DFT results

DFT-r2SCAN gives S at the Σ9 (111)/(-1-15)[1-10] asymmetric tilt grain boundary in fcc Cu (one solute atom per 1.00 nm²) (remark: not checked against measurements) a solute energy at the most stable free-surface site on either side of the fracture, relative to substitutional solution in bulk Cu (negative = segregates) of -2.84 eV.

DFT-r2SCAN gives Zr at the coincidence interface of Cu(111) with N-terminated TiN(111) (one solute atom per 0.66 nm², matched at 4:3 surface cells, rotated by 30°, TiN strained by -2.4% and -2.4%) (remark: not checked against measurements; an idealized interface, with no sites tried inside the TiN; the two sides sheared, so it depends on the coverage) an E_seg^FS, solute from a bulk substitutional site in Cu to the Cu fracture surface (negative = binding) of -0.36 eV.

DFT-r2SCAN gives In at the Cu(111)/TaN(0001) coincidence interface with N-terminated WC-type TaN (1 solute per 0.66 nm², 4:3 surface unit cell match, twist angle 30°, TaN strain -0.6% and -0.6%) (remark: not checked against measurements; an idealized interface, with no sites tried inside the TaN; the fracture surfaces are metastable) an E_seg^FS, solute from a bulk substitutional site in Cu to the Cu fracture surface (negative = binding) of -1.24 eV.

DFT-r2SCAN predicts that interfacial In in the Cu(111)/Si3N4(0001) coincidence interface (beta polymorph of Si3N4) (1 solute per 0.50 nm², 9:1 surface unit cell match, twist angle 0°, Si3N4 strain -0.3% and -0.3%) (remark: not checked against measurements; an idealized interface, with no sites tried inside the Si3N4; the conductor would break within itself first; the fracture surfaces are metastable; includes a transfer of charge that parted faces wouldn't have) has a surface segregation energy, substitutional solute in bulk Cu to the Si3N4 fracture surface, negative if bound of -0.90 eV.

DFT-r2SCAN predicts that In at the coincidence-site-lattice (CSL) interface of Cu(111) and trigonal Ta2N(0001) with Ta termination (1 solute per 0.72 nm², 13:9 surface unit cell match, twist angle 13.9°, Ta2N strain -1.2% and -1.2%) (remark: not checked against measurements; an idealized interface, with no sites tried inside the Ta2N; the conductor would break within itself first) has an E_seg^FS, solute from a bulk substitutional site in Cu to the Cu fracture surface (negative = binding) of -1.23 eV.

DFT-r2SCAN predicts that Sn at the coincidence-site interface formed by Cu(111) and wurtzite-type AlN(0001) with Al termination (1 solute per 0.72 nm², 13:9 surface unit cell match, twist angle 13.9°, AlN strain -2.2% and -2.2%) (remark: not checked against measurements; an idealized interface, with no sites tried inside the AlN; the conductor would break within itself first) has an E_seg^FS, solute from a bulk substitutional site in Cu to the Cu fracture surface (negative = binding) of -1.50 eV.